Computed values

Within DFT (r2SCAN), Y2Pd5Zn5 (Pmmm) is found to have a 4d orbital population per Y atom (occupied states) of 2.1, an occupied Y 4d band center relative to the Fermi level of -2.58 eV, a 4d orbital population per Pd atom (occupied states) of 9.5, an occupied Pd 4d band center relative to the Fermi level of -3.25 eV, a 3d orbital population per Zn atom (occupied states) of 10 and an occupied Zn 3d band center relative to the Fermi level of -7.48 eV.
Within DFT (r2SCAN), Fe12GaSi3 (R-3m) is found to have a 3d orbital population per Fe atom (occupied states) of 6.9, an occupied Fe 3d band center relative to the Fermi level of -2.51 eV, a 4s orbital population per Ga atom (occupied states) of 1.3, an occupied Ga 4s band center relative to the Fermi level of -7.95 eV, a 4p orbital population per Ga atom (occupied states) of 2.8 and an occupied Ga 4p band center relative to the Fermi level of -4.01 eV.
TiPd9Te2 (P4/mmm) was studied in DFT (r2SCAN), where its 3d orbital population per Ti atom (occupied states) equals 2.6, its occupied Ti 3d band center relative to the Fermi level equals -2.66 eV, its 4d orbital population per Pd atom (occupied states) equals 9.3, its occupied Pd 4d band center relative to the Fermi level equals -2.81 eV, its 5s orbital population per Te atom (occupied states) equals 1.8 and its occupied Te 5s band center relative to the Fermi level equals -12.34 eV.
Within r²SCAN+U, PbInPuBr6 (P-31c) is found to have a 6d orbital population per Pu atom (occupied states) of 1.8, a 5f orbital population per Pu atom (occupied states) of 5.2, a VBM-referenced center of mass of the occupied Pu 5f partial DOS of -0.90 eV, a 4p orbital population per Br atom (occupied states) of 5.3 and a VBM-referenced center of mass of the occupied Br 4p partial DOS of -2.35 eV.
Within DFT (r2SCAN), K2AmTe3O12 (R-3m) is found to have a 5s orbital population per Te atom (occupied states) of 0.7, a VBM-referenced center of mass of the occupied Te 5s partial DOS of -10.55 eV, a 5p orbital population per Te atom (occupied states) of 1.2, a VBM-referenced center of mass of the occupied Te 5p partial DOS of -6.55 eV, a 2p orbital population per O atom (occupied states) of 5.0 and a VBM-referenced center of mass of the occupied O 2p partial DOS of -3.23 eV.
C19H14F3OP (P-1) was studied in r²SCAN+rVV10, where its 2p orbital population per O atom (occupied states) equals 5.0, its VBM-referenced center of mass of the occupied O 2p partial DOS equals -1.43 eV, its 2p orbital population per F atom (occupied states) equals 5.3 and its VBM-referenced center of mass of the occupied F 2p partial DOS equals -5.43 eV.
Mg3Ti3In2 (Amm2) was studied in DFT (r2SCAN), where its 3d orbital population per Ti atom (occupied states) equals 3.0, its occupied Ti 3d band center relative to the Fermi level equals -1.20 eV, its 5s orbital population per In atom (occupied states) equals 1.4, its occupied In 5s band center relative to the Fermi level equals -6.03 eV, its 5p orbital population per In atom (occupied states) equals 3.3 and its occupied In 5p band center relative to the Fermi level equals -2.42 eV.
Within DFT (r2SCAN), SrBi2Ta2O9 (Aea2) is found to have a 6s orbital population per Bi atom (occupied states) of 1.7, a VBM-referenced center of mass of the occupied Bi 6s partial DOS of -7.93 eV, a 6p orbital population per Bi atom (occupied states) of 1.3, a VBM-referenced center of mass of the occupied Bi 6p partial DOS of -3.18 eV, a 5d orbital population per Ta atom (occupied states) of 2.3 and a VBM-referenced center of mass of the occupied Ta 5d partial DOS of -3.79 eV.
Within DFT (r2SCAN), Fe4Al3Si (P4/mmm) is found to have a 3d orbital population per Fe atom (occupied states) of 7.0, an occupied Fe 3d band center relative to the Fermi level of -2.21 eV, a 3p orbital population per Al atom (occupied states) of 2.4, an occupied Al 3p band center relative to the Fermi level of -4.19 eV, a 3p orbital population per Si atom (occupied states) of 2.8 and an occupied Si 3p band center relative to the Fermi level of -5.07 eV.
Within r²SCAN+rVV10, La3PI3 (I4132) is found to have a 5p orbital population per I atom (occupied states) of 5.2 and an occupied I 5p band center relative to the Fermi level of -4.83 eV.
Within r²SCAN+rVV10, Rb5N2I4 (P2/m) is found to have a 4p orbital population per Rb atom (occupied states) of 6.0, a VBM-referenced center of mass of the occupied Rb 4p partial DOS of -13.22 eV, a 2p orbital population per N atom (occupied states) of 3.4, a VBM-referenced center of mass of the occupied N 2p partial DOS of -6.78 eV, a 5p orbital population per I atom (occupied states) of 5.7 and a VBM-referenced center of mass of the occupied I 5p partial DOS of -4.23 eV.
Within DFT (r2SCAN), Sc(OH)3 (R-3) is found to have a 3d orbital population per Sc atom (occupied states) of 1.1, a VBM-referenced center of mass of the occupied Sc 3d partial DOS of -2.22 eV, a 2p orbital population per O atom (occupied states) of 5.0, a VBM-referenced center of mass of the occupied O 2p partial DOS of -2.04 eV, a 1s orbital population per H atom (occupied states) of 0.3 and a VBM-referenced center of mass of the occupied H 1s partial DOS of -4.74 eV.
V4GaC3 (P63/mmc) was studied in DFT (r2SCAN), where its 2p orbital population per C atom (occupied states) equals 3.3 and its occupied C 2p band center relative to the Fermi level equals -4.72 eV.
Pd6ZnAl5 (Immm) was studied in DFT (r2SCAN), where its 4d orbital population per Pd atom (occupied states) equals 9.4, its occupied Pd 4d band center relative to the Fermi level equals -3.99 eV, its 3d orbital population per Zn atom (occupied states) equals 10, its occupied Zn 3d band center relative to the Fermi level equals -7.71 eV, its 3p orbital population per Al atom (occupied states) equals 2.2 and its occupied Al 3p band center relative to the Fermi level equals -4.24 eV.
Ba6TeSe2S3 (C2/m) was studied in r²SCAN+rVV10, where its 4p orbital population per Se atom (occupied states) equals 5.5, its VBM-referenced center of mass of the occupied Se 4p partial DOS equals -0.99 eV, its 3p orbital population per S atom (occupied states) equals 5.5 and its VBM-referenced center of mass of the occupied S 3p partial DOS equals -1.30 eV.
half-Heusler YPdBi (F-43m) was studied in DFT (r2SCAN), where its 6p orbital population per Bi atom (occupied states) equals 3.7 and its VBM-referenced center of mass of the occupied Bi 6p partial DOS equals -3.18 eV.
Within r²SCAN+U, CoP4O12 (P-1) is found to have a 3d orbital population per Co atom (occupied states) of 6.7, a VBM-referenced center of mass of the occupied Co 3d partial DOS of -4.76 eV, a 3p orbital population per P atom (occupied states) of 1.1, a VBM-referenced center of mass of the occupied P 3p partial DOS of -5.86 eV, a 2p orbital population per O atom (occupied states) of 5.0 and a VBM-referenced center of mass of the occupied O 2p partial DOS of -3.02 eV.
BaAgScSe3 (P21/m) was studied in r²SCAN+rVV10, where its 4d orbital population per Ag atom (occupied states) equals 9.8, its VBM-referenced center of mass of the occupied Ag 4d partial DOS equals -4.16 eV, its 5p orbital population per Ba atom (occupied states) equals 6.0, its VBM-referenced center of mass of the occupied Ba 5p partial DOS equals -13.06 eV, its 3d orbital population per Sc atom (occupied states) equals 1.6 and its 4p orbital population per Se atom (occupied states) equals 5.0.
CsPuGeSe4 (P-1) was studied in r²SCAN+rVV10, where its 5p orbital population per Cs atom (occupied states) equals 6.0, its VBM-referenced center of mass of the occupied Cs 5p partial DOS equals -8.57 eV, its 6d orbital population per Pu atom (occupied states) equals 1.9, its 5f orbital population per Pu atom (occupied states) equals 5.3, its VBM-referenced center of mass of the occupied Pu 5f partial DOS equals -0.71 eV and its 4s orbital population per Ge atom (occupied states) equals 1.2.
GdNi2As2 (I4/mmm) was studied in DFT (r2SCAN), where its 5d orbital population per Gd atom (occupied states) equals 2.3, its 4f orbital population per Gd atom (occupied states) equals 7.1, its occupied Gd 4f band center relative to the Fermi level equals -5.68 eV, its 3d orbital population per Ni atom (occupied states) equals 8.9, its occupied Ni 3d band center relative to the Fermi level equals -2.20 eV and its 4s orbital population per As atom (occupied states) equals 1.6.
Within DFT (r2SCAN), VCoRuRh (Pmmm) is found to have a 4d orbital population per Rh atom (occupied states) of 8.2 and an occupied Rh 4d band center relative to the Fermi level of -3.32 eV.
LaRhAgSn2 (P4/nmm) was studied in DFT (r2SCAN), where its 4d orbital population per Ag atom (occupied states) equals 9.8, its occupied Ag 4d band center relative to the Fermi level equals -4.96 eV, its 5s orbital population per Sn atom (occupied states) equals 1.4, its occupied Sn 5s band center relative to the Fermi level equals -7.65 eV, its 5p orbital population per Sn atom (occupied states) equals 2.8 and its occupied Sn 5p band center relative to the Fermi level equals -2.65 eV.
Pd4AuIn3 (P4/mmm) was studied in DFT (r2SCAN), where its 4d orbital population per Pd atom (occupied states) equals 9.4, its occupied Pd 4d band center relative to the Fermi level equals -3.13 eV, its 5d orbital population per Au atom (occupied states) equals 9.7, its occupied Au 5d band center relative to the Fermi level equals -4.40 eV, its 5s orbital population per In atom (occupied states) equals 1.0 and its occupied In 5s band center relative to the Fermi level equals -6.64 eV.
Nb6AuIn (Pm-3) was studied in DFT (r2SCAN), where its 5p orbital population per In atom (occupied states) equals 2.3 and its occupied In 5p band center relative to the Fermi level equals -2.83 eV.
Within DFT (r2SCAN), RhSn (P213) is found to have a 4d orbital population per Rh atom (occupied states) of 8.5, an occupied Rh 4d band center relative to the Fermi level of -2.47 eV, a 5s orbital population per Sn atom (occupied states) of 1.3, an occupied Sn 5s band center relative to the Fermi level of -8.19 eV, a 5p orbital population per Sn atom (occupied states) of 2.5 and an occupied Sn 5p band center relative to the Fermi level of -4.16 eV.
Within DFT (r2SCAN), CoPd7 (Fm-3m) is found to have a 3d orbital population per Co atom (occupied states) of 7.5, an occupied Co 3d band center relative to the Fermi level of -2.81 eV, a 4d orbital population per Pd atom (occupied states) of 9.3 and an occupied Pd 4d band center relative to the Fermi level of -2.73 eV.
CeCr(AsO4)2 (P-3) was studied in r²SCAN+U, where its 5d orbital population per Ce atom (occupied states) equals 1.0, its VBM-referenced center of mass of the occupied Ce 5d partial DOS equals -3.89 eV, its 4f orbital population per Ce atom (occupied states) equals 1.2, its VBM-referenced center of mass of the occupied Ce 4f partial DOS equals -0.13 eV, its 3d orbital population per Cr atom (occupied states) equals 4.0 and its VBM-referenced center of mass of the occupied Cr 3d partial DOS equals -2.78 eV.
Within DFT (r2SCAN), LiCuPu2O2Se2 (P-4m2) is found to have a 3d orbital population per Cu atom (occupied states) of 9.8, a VBM-referenced center of mass of the occupied Cu 3d partial DOS of -2.77 eV, a 6d orbital population per Pu atom (occupied states) of 1.3, a VBM-referenced center of mass of the occupied Pu 6d partial DOS of -4.96 eV, a 5f orbital population per Pu atom (occupied states) of 5.2 and a VBM-referenced center of mass of the occupied Pu 5f partial DOS of -1.10 eV.
LaMgCoAl2 (P4/mmm) was studied in DFT (r2SCAN), where its 5d orbital population per La atom (occupied states) equals 2.7, its occupied La 5d band center relative to the Fermi level equals -2.15 eV, its 4f orbital population per La atom (occupied states) equals 0.1, its occupied La 4f band center relative to the Fermi level equals -1.57 eV, its 3d orbital population per Co atom (occupied states) equals 8.2 and its occupied Co 3d band center relative to the Fermi level equals -2.18 eV.
Within DFT (r2SCAN), BaSrRh2In4 (Amm2) is found to have a 5p orbital population per In atom (occupied states) of 2.2 and an occupied In 5p band center relative to the Fermi level of -2.48 eV.
Within r²SCAN+rVV10, SrCdGeCl6 (P42nm) is found to have a 4d orbital population per Cd atom (occupied states) of 10, a VBM-referenced center of mass of the occupied Cd 4d partial DOS of -7.34 eV, a 4s orbital population per Ge atom (occupied states) of 2.0, a VBM-referenced center of mass of the occupied Ge 4s partial DOS of -5.41 eV, a 4p orbital population per Ge atom (occupied states) of 1.4 and a 3p orbital population per Cl atom (occupied states) of 5.6.
Ca2AgSi (Fm-3m) was studied in DFT (r2SCAN), where its 4d orbital population per Ag atom (occupied states) equals 9.9, its occupied Ag 4d band center relative to the Fermi level equals -4.87 eV, its 3p orbital population per Si atom (occupied states) equals 4.1 and its occupied Si 3p band center relative to the Fermi level equals -1.45 eV.